Pt5NiP [P4/mmm], As substituting for P, 1 in 4; DFT (PBEsol) (remark: doubtful); electronic DOS in a window of about ±0.4 eV centered on the Fermi energy 1.129 states/eV per atom; spin polarization near the Fermi level -23.92 %; M_tot per cell 3.635 μB; maximum local spin moment 0.566 μB
MgAg3 [C2/m], neutral Mg antisite on the Ag site (Mg_Ag) (site 3 of 3), 32-atom host supercell; vdW-DF-C09; electronic DOS in a window of about ±0.4 eV centered on the Fermi energy 0.270 states/eV per atom
Ca3Ag4Al7 [P-1], neutral Ag vacancy (V_Ag) (9-fold site), 28-atom host supercell; r2SCAN+rVV10; electronic DOS in a window of about ±0.4 eV centered on the Fermi energy 0.348 states/eV per atom
Ti3NbN4 [Pm-3m], Ta at the Nb position (Ta_Nb), 1 out of 4; hybrid DFT (HSE06); electronic DOS in a window of about ±0.4 eV centered on the Fermi energy 0.351 states/eV per atom